Simulation summary

We ran DFT (r2SCAN) on CaNi2P2 in I4/mmm, No. 139 (partner: Cu(111), face: (1 0 0)) and found that its work of adhesion at the interface with Cu(111) calculated with the r2SCAN functional is 1.86 J/m2.
When Mg2Ir5GeB2 in P4/mbm, No. 127 is calculated with DFT (r2SCAN), the work of adhesion at the interface with Cu(111) calculated with the r2SCAN functional is 2.88 J/m2 and the r2SCAN wetting ratio with Cu(111) is 0.919.
We ran DFT (r2SCAN) on Hf2Sn in P63/mmc, No. 194 (partner: Cu(111), face: (1 1 0)) and found that its work of adhesion at the interface with Cu(111) calculated with the r2SCAN functional is 2.55 J/m2.
We ran DFT (r2SCAN) on Sc8ZrN6 in C2/m, No. 12 (partner: Cu(111)) and found that its work of adhesion at the interface with Cu(111) calculated with the r2SCAN functional is 2.35 J/m2, its r2SCAN wetting ratio with Cu(111) is 0.75 and its interfacial energy with Cu(111) (r2SCAN) is 0.90 J/m2.
We ran DFT (r2SCAN) on ScTaN2 in P63/mmc, No. 194 (partner: Cu(111), face: (0 0 1)) and found that its work of adhesion at the interface with Cu(111) calculated with the r2SCAN functional is 1.89 J/m2.
When Hf6C5 in C2/m is calculated with DFT (r2SCAN), the work of adhesion at the interface with Cu(111) calculated with the r2SCAN functional is 2.05 J/m2, the interfacial energy with Cu(111) (r2SCAN) is 1.52 J/m2 and the r2SCAN wetting ratio with Cu(111) is 0.653.